Within ωB97X-D3(BJ), the transition state of the gas-phase reaction Mo(CO)5 + Si(NH2)4 → MoH(NHSi(NH2)3)(CO)5 (singlet path; second reactant: a molecular model of an amino group; surface modeled: silicon nitride) is found to have a distance between the H and N atoms of the bond being broken of 1.73 Å, a MBO of the breaking H–N bond of 0.18, a forming Mo–H bond length of 1.69 Å, a Mayer bond order of the forming Mo-H bond of 0.56, a forming Mo–N bond length of 2.21 Å and a Mayer bond order of the forming Mo-N bond of 0.55.
Within r2SCAN on r2SCAN+rVV10 geometries, an Ir atom (in C10H14IrO4; bonded to 4 O, and to Si of the surface) of the adsorbed product of the step Si-H* + Ir(acac)3 → Si-Ir(acac)2* + Hacac on H-terminated Si(100)-(2×1) (one H per dimer atom) (coverage 0.85 per nm²) (remark: the product may have lower forms) is found to have a Bader charge on Ir in the ground state of 0.56 e, a Bader charge on Ir in the core-hole state, including the charge of the hole of 0.65 e and a screening electrons gained by the adsorbate with the core hole (Bader count, which overstates charge transfer) of 0.34.
Within r2SCAN+rVV10, the band of the Si-H stretch of SiH bonded to two Ge (one mode per cell) at the reacting site after the step H* + H* → H2(g) (with both atoms from the first of two neighbouring top atoms that aren't dimerised (SiH-H and SiH-H); each site atom also has an outer H) on H-covered Ge(001)-2×1, with its top layer of Si (2.6 nm² cell) (remark: the product may have lower forms) is found to have a band position (harmonic approximation) of 2165 1/cm, a Morse-corrected vibrational frequency of 2084 1/cm and a harmonic wavenumber ν̃ of the deuterated analogue (D instead of H) of 1558 1/cm.
Within ωB97M-V//ωB97X-D3(BJ), the gas-phase dissociative electron attachment e⁻ + C2F5I → C2F5⁻ + I (parent molecule: pentafluoroiodoethane) (remark: not checked against measurements) is found to have a reaction threshold energy from thermochemistry at 0 K of 0.25 eV.
Within HSE06 ΔSCF on r2SCAN+rVV10 geometries, an F atom (in F3Si; bonded to Si; one of 2 alike) of reacted SiF4 (split into F3Si (on Al, F and O) and F (on Al)) on amorphous Al2O3 with 7.2 F atoms/nm² (coverage 0.90 per nm²) (remark: its lab check passed, but had no case like this; one small patch, and a learned potential made the glass; the surface is metastable, as it has a lower form; other products may be lower) is found to have a F 1s BE (vs. E_vac of the adsorbate-free surface, one-point calibration to experiment) of 693.46 eV.
Within scalar-relativistic r2SCAN, the Zr + Xe system (two neutral atoms in free space) (lowest electronic state found, the interaction energy over the bare nuclei's repulsion) (remark: not checked against measurements; r2SCAN's free Zr atom has a configuration that isn't the lowest in CCSD(T)) is found to have a screening function of the repulsive pair potential at 3 Å of -1.87e-07 and a screening function of the repulsive pair potential at 3.25 Å of -7.57e-06.
Within scalar-relativistic PBE0, an isolated pair of neutral O and Os atoms (lowest electronic state found, relative to the separate atoms) (remark: not checked against measurements) is found to have a pair interaction energy at an interatomic distance of 0.2 Å of 9485.9 eV, a pair interaction energy at an interatomic distance of 0.25 Å of 5828.6 eV, a pair interaction energy at an interatomic distance of 0.3 Å of 3778.1 eV, a pair interaction energy at an interatomic distance of 0.35 Å of 2517.2 eV, a pair interaction energy at an interatomic distance of 0.4 Å of 1734.6 eV and a pair interaction energy at an interatomic distance of 0.45 Å of 1233.0 eV.
The etch step (*O)3SiCl + HF(g) + H2O(g) → (*O)3SiF + HCl(g) + H2O(g) (HF replacing Cl, with H2O as the proton's relay) on (101) face of low cristobalite (SiO2) bearing 4.9 Cl atoms per nm² (1.63 nm² cell) was studied in HSE06-D3(BJ)//r2SCAN+rVV10, where its lowest unoccupied energy level of the slab relative to vacuum after the reaction step and removal of any gaseous product equals -1.57 eV.
Within PBEsol, orthorhombic Pca2₁ HfO2 ((011) film at 0% biaxial strain, uniform polarization reversal with oxygen crossing the cation planes, through Pbcm) (remark: not checked against measurements) is found to have a polarization reversal barrier of 173.0 meV per formula unit and a Ps = ΔP/2 along the c axis of 67.7 μC cm⁻².
Within CCSD(T)//ωB97X-D3(BJ), the dissociation of GeCl2(PH3) into GeCl(PH3) and Cl in the gas phase (remark: not checked against measurements) is found to have a ΔE_diss(0 K) of 3.88 eV.
The reaction Ge2H6(g) → Ge2H5* + H* (dissociative adsorption; Ge2H5 goes to the Ge atom and H to the Si atom) at the two atoms of one dimer (bare Si and bare Ge) on otherwise hydrogen-terminated Si(001) 2x1 surface (2.36 nm² cell) was studied in transition-state theory on ωB97M-V//r2SCAN+rVV10 (remark: r2SCAN+rVV10 missed its lab check on barriers), where its log10 of the rate constant in s⁻¹ from the adsorbed state at 800 °C equals 10.4 and its log10 of the rate constant in s⁻¹ from the adsorbed state at 1000 °C equals 10.7.
Within harmonic transition-state theory on RPBE//rev-vdW-DF2, the reaction Co(CH3CH(CH2)NC(CH3)NCH(CH3)CH3)* → Co* + CH3CH(CH2)NC(CH3)NCH(CH3)CH3* on Al/Co-terminated CoAl(110) (remark: may include the slab's own magnetism; the program warned about an electronic state; the barrier may be far too high, as the path may not begin at the reactant's lowest pose; DFT didn't follow the whole path) is found to have a log10 of the site-normalized backward rate constant in s⁻¹ at unit coverages, 300 °C of 5.6.
a regular Zn-O bond near the interface of amorphous HfO2 on amorphous InGaZnO4 (0.4 Å into the amorphous HfO2 from interface 1, total charge 0, reaction: Zn-O + H2O → Zn-OH + H-O) was studied in HISS (remark: one path at one site in one model; not checked against measurements), where its forward activation energy equals 1.56 eV, its backward barrier equals 1.88 eV and its ΔE_rxn equals -0.32 eV.
Within RPBE//rev-vdW-DF2, the reaction RhCp(CO)2* → RhCp(CO)* + CO* on Rh(111) (remark: this method puts whole depositions too far uphill) is found to have an energy of reaction with all species adsorbed separately of -0.03 eV.
the gas-phase reaction Rh(MeCp)(chd) → Rh(cyclo[CH2CHCHCHCHCH]) + MeCpH (MeCpH: 1-methylcyclopentadiene, chd: 1,3-cyclohexadiene) was studied in transition-state theory on ωB97M(2)//PBE0-D3(BJ) with Lindemann falloff (remark: the same calculation in ωB97M-V missed its lab check on main-group rates; the saddle lies below the separated products; a ground state's spin is unsure), where its log10 k(T, p) in s⁻¹ for T = 300 °C, p = 100 Pa, bath gas N2 equals -15.0.
Within HSE06 ΔSCF on r2SCAN geometries, an O atom (neighbours Zn at 1.91 Å (which has 4 O), Zn at 1.92 Å (4 O), Zn at 2.02 Å (4 O), Zn at 2.16 Å (4 O); 2.51 Å from the defect) at an O vacancy holding two H (charge 0; as two H on metals; the missing O was bonded to 1 Ga and 3 Zn; nearest metals Ga at 1.9 Å, Zn at 2.0 Å, Zn at 2.0 Å, Zn at 2.3 Å and Ga at 3.4 Å) in amorphous In-Ga-Zn oxide (In:Ga:Zn = 1:3:6) (remark: not checked against measurements; a learned potential made the glass) is found to have an O 1s binding energy relative to the average for oxygen in the defect-free film of -0.62 eV.
ZnEt2 adsorbed on β-Si3N4(0001) with 6.0 NH2 and 6.0 NH per nm² (coverage 0.67 per nm², intact) was studied in r2SCAN+rVV10, where its deformation energy of the surface equals 0.26 eV, its deformation energy of the adsorbate equals 0.25 eV, its interaction energy between the deformed adsorbate and the deformed surface equals -1.26 eV and its nonlocal vdW term of the adsorption energy equals -0.37 eV.
wurtzite AlN with Ca on 25% of the cation sites and Si on 25% of the cation sites (stress-free, one quasi-random Al24Ca12Si12N48 cell, single domain) was studied in r2SCAN+rVV10 (remark: functionals disagree widely), where its clamped-ion piezoelectric coefficient e33 equals -0.45 C/m2 and its ion-relaxation contribution to e33 equals 1.45 C/m2.
A missing aluminum atom in Al6Re [Cmcm] (the 8e Al site) was studied in r2SCAN + dilute-defect thermodynamics (remark: not checked against measurements), where its low-T effective defect formation energy, E_f^eff, for the on-stoichiometry crystal equals 2.11 eV.
hydrogen interstitial (H_i) in amorphous In-Zn oxide with In:Zn = 1:3 (mean over sites, Fermi level at the conduction band minimum, against ½H2) was studied in DD-PBE0 (remark: a learned potential made the glass; not checked against measurements; some of its traps are shallow in r2SCAN, and may ionise in a larger cell), where its E_f (q = -1) equals 0.83 eV and its formation energy of the defect with charge -1 (non-hydride configurations excluded at charge -1) equals 1.04 eV.
Within RPBE, a substitutional ruthenium impurity in bcc elemental iron [Im-3m] (remark: this method missed its lab check) is found to have an elastic dipole P, with Pij = P δij (positive for expansion of the host) of 5.5 eV.
Mg in place of Ti paired with a vacancy of O at the 180° domain wall on (100) in tetragonal PbTiO3 (with a and b clamped to SrTiO3, charge 0, defect at (0.5, 0.5, 0.5) and (0.5, 0, 0.5) of the non-polar parent's cell, one defect per 65 Å² of wall) was studied in r2SCAN+rVV10, where its min. Mg bond length (most stable DW site) equals 1.94 Å, its Mg Bader charge at the energetically favored wall site equals 1.75 e, its minimum Mg bond length in the lower-energy domain equals 1.94 Å and its QTAIM (Bader) net charge of Mg in its favored domain equals 1.75 e.
Within r2SCAN-D4//ωB97X-D3(BJ), the gas-phase dissociation SiF3(dmae) → SiF2(dmae) + F (dmae: 2-dimethylaminoethoxo) (remark: not checked against measurements) is found to have a ΔE_diss(0 K) of 6.66 eV.
An O atom (bonded to 1 In, 2 Ga and 1 Zn; 2.68 Å from the defect) at an O vacancy holding one H (charge +1; as H on metal; the missing O was bonded to 1 In, 1 Ga and 1 Zn; nearest metals Zn at 2.0 Å, Ga at 2.0 Å, In at 2.5 Å, Ga at 2.7 Å and Ga at 3.1 Å) in non-crystalline InGaZnO4 was studied in r2SCAN (remark: such values missed their lab check; a learned potential made the glass), where its C_Q (e²qQ/h) of ¹⁷O equals -1.63 MHz and its EFG asymmetry parameter η equals 0.87.
An O atom (bonded to 4 In; 3.31 Å from the defect) at interstitial H (charge -1; as H on metal; nearest metals Zn at 1.6 Å, In at 2.3 Å, In at 2.5 Å, Zn at 2.8 Å and In at 3.1 Å) in a-In-Zn-O (cation ratio In:Zn = 1:2) was studied in LAK on r2SCAN geometries (remark: such values missed their lab check; a learned potential made the glass; the structure isn't a minimum in HSE06; usually not the lowest form at this charge; includes a lasting rearrangement of the glass), where its C_Q (e²qQ/h) of ¹⁷O equals 3.66 MHz.
Within r2SCAN+rVV10//rev-vdW-DF2, the sublimation Ga2(C7H10NO)2(Me)4(s) → Ga2(C7H10NO)2(Me)4(g) (C7H10NO has SMILES [O-]N=C1CC2CCC1C2) (molecular crystal, space group C2/c, 2 formula units per primitive cell) (remark: the same calculation in rev-vdW-DF2 missed its lab check on differences between like compounds) is found to have a static sublimation energy without vibrational contributions of 156.3 kJ mol⁻¹ and a ΔH_sub(298 K) estimated as ΔE_static − 2RT of 151.3 kJ mol⁻¹.
a single Ru adatom at a type-A step edge (square microfacet) of Ir(111) was studied in transition-state theory on RPBE with r2SCAN+rVV10's prefactor (remark: the same calculation in r2SCAN+rVV10 missed its lab check on barriers; functionals disagree on its spin), where its ledge-diffusion hop rate per path along the step bottom at 25 °C equals 1.8e-05 s⁻¹, its ledge-diffusion hop rate per path along the step bottom at 100 °C equals 0.060 s⁻¹, its ledge-diffusion hop rate per path along the step bottom at 250 °C equals 630 s⁻¹ and its ledge-diffusion hop rate per path along the step bottom at 400 °C equals 110000 s⁻¹.
Within r2SCAN-D4//ωB97X-D3(BJ), the gas-phase dissociation EtCOOH → CH3CHC(O)OH + H (parent molecule: propionic acid) (remark: not checked against measurements) is found to have a ΔE_diss(0 K) of 3.68 eV.
Within r2SCAN+rVV10, SiH2(NHtBu)2 adsorbed on a free monolayer of MoS2 (coverage 0.72 per nm², intact) is found to have a Bader charge on the adsorbate (net, positive for electron loss) of 0.01 e and an adsorption-induced change in vacuum level, ΔE_vac of -0.18 eV.
Within r2SCAN with semicore states, a Ga atom (bonded to 4 O at 1.83 to 1.85 Å) in amorphous 2:3:1 indium-gallium-zinc oxide (defect-free, quenched sample 1) (remark: such values missed their lab check; a learned potential made the glass) is found to have a nuclear quadrupole coupling constant C_Q of ⁷¹Ga of 14.2 MHz.
Within PBE0-D4//rev-vdW-DF2, gaseous Ga2(C5H10N)2H4 in the saturated vapor over solid Ga2(C5H10N)2H4 (C5H10N has SMILES C1CC[N-]CC1) (molecular crystal, space group P21/c, 2 formula units per primitive cell) (remark: the same calculation in rev-vdW-DF2 missed its lab check on differences between like compounds; melting and decomposition are ignored; this method overstates metal-organics' vapor pressures, on average over tenfold) is found to have a vapor mole fraction yi at P_sat = 1 Torr of 1.
Within PBE0-D3(BJ)//ωB97X-D3(BJ), the reaction WHCl2(g) + e⁻ → WHCl⁺(g) + Cl(g) + 2e⁻ (remark: not checked against measurements) is found to have a reaction threshold energy from thermochemistry at 0 K of 12.70 eV.